SiGe(110)/Zr6FeAl2 interface
functional: r2SCAN with HSE06 band edges
remark: this method failed its lab check
n-type barrier height: 0.58 eV
p-type barrier height: 0.46 eV